First-principles data

| Crystal | Symmetry | Case | Theory | Result | expt. |
|---|---|---|---|---|---|
| ordered Ta₀.₅Nb₀.₅Al₃ | C2/m, No. 12 | - | GGA-PBEsol | lattice constant a 9.348 Å; lattice constant b 3.823 Å; lattice constant c 7.646 Å | - |
| Fe-Co-Pd-Ni compound Fe₂Co₃PdNi₂ | Pmmm, No. 47 | - | GGA-PBEsol | lattice constant a 3.549 Å; lattice constant b 3.531 Å; lattice constant c 7.132 Å; density 9.518 g/cm³; mean distance to the nearest neighbour 2.464 Å; mean distance from Pd to its 12 nearest neighbours 2.549 Å | - |
| tantalum oxide (Ta₂O₅) | Cmmm, No. 65 | with -1% equibiaxial strain applied parallel to (001) | GGA-PBEsol | lattice constant a 3.807 Å; lattice constant b 12.89 Å; lattice constant c 3.870 Å | - |
| sodium aluminum silicide (NaAlSi) | P4/nmm, No. 129 | Mg(Na) center, 12.5% Mg doping | r²SCAN | lattice constant a 4.104 Å; lattice constant c 7.188 Å; mean distance from the doped site to its 13 nearest neighbours 3.258 Å; change in volume per atom -1.839 % | - |
| BiSb3S3Te3 | Cm | - | PBE+D3(BJ) | lattice constant a 19.22 Å; lattice constant b 4.110 Å; lattice constant c 7.084 Å; density 6.306 g/cm³; mean distance to the nearest neighbour 2.853 Å; β of the conventional cell 97.47 ° | - |
| ordered SnAs₀.₇₅P₀.₂₅ | Pm3̄m, No. 221 | Al(Sn) center (next to 6 As), 1 in every 16 substituted | GGA-PBE | lattice constant a 5.727 Å; mean distance from the doped site to its 6 nearest neighbours 2.724 Å; change in volume per atom -1.552 % | - |
| cesium chloride (CsCl) | Cmmm, No. 65 | S(Cl) center, 12.5% S doping, -3% biaxial strain in the (110) plane | DFT-LDA | lattice constant a 5.453 Å; lattice constant b 5.766 Å; lattice constant c 3.856 Å; mean distance from the doped site to its 14 nearest neighbours 3.635 Å; change in volume per atom 0.450 % | - |
| cadmium mercury telluride (CdHg₅Te₆) | P1, No. 1 | Bi(Te) center (site 6 of 6), 16.7% Bi doping | r²SCAN | lattice constant a 4.485 Å; lattice constant b 8.134 Å; lattice constant c 11.39 Å; mean distance from the doped site to its 4 nearest neighbours 3.002 Å; change in volume per atom -1.560 % | - |
| iron selenide (FeSe) | - | two-dimensional (2D) nanosheet | DFT-LDA | lattice constant a 3.592 Å; mean distance to the nearest neighbour 2.260 Å; height between the outermost atoms 2.744 Å; mean distance from Se to its 4 nearest neighbours 2.260 Å | - |
| ordered Mg₀.₅Zn₀.₅O | Cm, No. 8 | In(Mg) center (site 2 of 3), 1 in every 6 substituted | GGA-PBEsol | lattice constant a 17.00 Å; lattice constant b 3.303 Å; lattice constant c 5.257 Å; mean distance from the doped site to its 4 nearest neighbours 2.111 Å; change in volume per atom 3.669 % | - |
| Pt2Ge | P31m | - | GGA-PBEsol | lattice constant a 6.786 Å; lattice constant c 3.432 Å | - |
| Li3As | Pm-3m | - | GGA-PBEsol | lattice constant a 3.934 Å; density 2.612 g/cm³; mean distance to the nearest neighbour 2.782 Å; shortest distance between two atoms 2.782 Å | Li3As (hexagonal, P63/mmc): density 2.42 g/cm³ (calculated density) |